According to HSE06 on r²SCAN geometries, a Zn atom (bonded to 5 O; 3.54 Å from the defect) at an O vacancy (charge 0; the missing O was bonded to 2 In, 1 Ga and 1 Zn; nearest metals Ga at 1.5 Å, Zn at 2.2 Å, In at 2.3 Å, In at 2.8 Å and Ga at 3.3 Å) in a-InGaZnO4 model prepared by cooling at 270 K/ps (remark: such values missed their lab check; a learned potential made the glass; the sign means little, as η is near 1) has a quadrupole coupling C_Q of ⁶⁷Zn of -14.2 MHz. According to r²SCAN+rVV10, the reaction Si-O + H2O → Si-OH + H-O of one molecule with one Si-O bond in SiO2 glass of ordinary density modelled by the bond-switching method (one representative site, d(Si–O) = 1.6 Å, ∠Si–O–Si = 156°, attacked Si bound to 4 O, leaving O to 2 Si) (remark: barely checked against measurements; the glass is a bond-switching model; probably about 0.2 eV too low, to judge by coupled cluster on molecules) has a transition-state energy (relative to the free gas and the empty glass) of 1.53 eV and an activation barrier (from the molecule's lowest state beside the bond) of 2.08 eV.